{"compound": "CaLa2Au6", "space_group": "P6/mmm, hexagonal", "method": "PET-OMat-S (machine-learned potential)", "formation enthalpy [eV atom⁻¹]": -0.79}
{"compound": "Ca4GeTe5", "space_group": "I4", "method": "hybrid DFT (HSE06)", "formation enthalpy [eV atom⁻¹]": -1.45}
{"compound": "Sc2In2GaN5", "space_group": "C2/m", "method": "SevenNet-l3i5 (machine-learned potential)", "formation enthalpy [eV atom⁻¹]": -0.64}
{"compound": "MgPd5Zn2", "space_group": "I4/mmm", "method": "vdW-DF-C09", "remark": "doubtful: it includes the strain energy of another functional's geometry", "formation enthalpy [eV atom⁻¹]": -0.57}
{"compound": "LiScI4", "space_group": "C2/m, monoclinic", "system": "sheet, thickness 1 layer", "method": "rVV10", "formation enthalpy [eV atom⁻¹]": -1.50}
{"compound": "CoNi3Pt4", "space_group": "P1, triclinic", "method": "DFT-PBEsol", "formation enthalpy [eV atom⁻¹]": -0.06}
{"compound": "Ca2Mn3FeC4", "space_group": "C2", "method": "DFT (r2SCAN)", "remark": "doubtful: it includes the strain energy of another functional's geometry", "formation enthalpy [eV atom⁻¹]": -0.10}
{"compound": "Ag2HgGeS3Se", "space_group": "Cm", "method": "DFT (LDA)", "remark": "doubtful: it includes the strain energy of another functional's geometry", "formation enthalpy [eV atom⁻¹]": -0.23}
{"compound": "Cr4Ru8Be3Sn", "space_group": "Pm-3m, cubic", "method": "DFT (LDA)", "formation enthalpy [eV atom⁻¹]": -0.02}
{"compound": "Mg5In4Al", "space_group": "P4/mmm, tetragonal", "method": "DFT (r2SCAN)", "formation enthalpy [eV atom⁻¹]": -0.10}
{"compound": "CsAlTe2", "space_group": "C2/c, monoclinic", "method": "DFT (r2SCAN)", "formation enthalpy [eV atom⁻¹]": -1.02}
{"compound": "Zn5HgS6", "space_group": "P1, triclinic", "method": "rVV10", "formation enthalpy [eV atom⁻¹]": -0.64}
{"compound": "MnSnSb2O8", "space_group": "Cmmm, orthorhombic", "method": "DFT (r2SCAN)", "remark": "not the ground state", "formation enthalpy [eV atom⁻¹]": -1.71}
{"compound": "Fe4PdPtB4", "space_group": "P4/m, tetragonal", "method": "DFT-PBEsol", "formation enthalpy [eV atom⁻¹]": -0.20}
{"compound": "PtAu3In2", "space_group": "C2/m, monoclinic", "method": "r2SCAN+SOC", "remark": "doubtful: it includes the strain energy of another functional's geometry", "formation enthalpy [eV atom⁻¹]": -0.23}
{"compound": "In2PAs", "space_group": "Pmn21", "method": "MS1", "remark": "doubtful: it includes the strain energy of another functional's geometry", "formation enthalpy [eV atom⁻¹]": -0.24}